Calculated properties

* AlN(0001) with every top Al capped, three quarters by NH₂ and one quarter by NH₃, recoil ejection of NH3 from the surface, T = 0 K, supercell area 1.00 nm², one trajectory following a 2.618 eV outward normal recoil of the whole NH₃ species, with its N atom 0.61 Å deeper than the topmost atom and 1 N–Al bond to the surface: r²SCAN molecular dynamics (remark: may be off, as the trajectory didn't conserve energy well) peak restoring force on the NH₃ group 2.05 eV/Å, upward displacement of the NH₃ at maximum restoring force 0.45 angstrom, NH₃ exit angle relative to the normal as it clears the surface 27 °, in-plane translational energy of NH₃ on leaving the surface 0.03 eV, internal (rotational + vibrational) kinetic energy of the ejected NH₃ as it comes clear 0.03 eV, slab kinetic energy at the moment of NH₃ escape 0.37 eV